Simulation summary

ordered Ge₂.₅Si₀.₅N₄ (R3̄m, rhombohedral)
functional: DFT-LDA
mean atomic volume: 9.4 Å^3/atom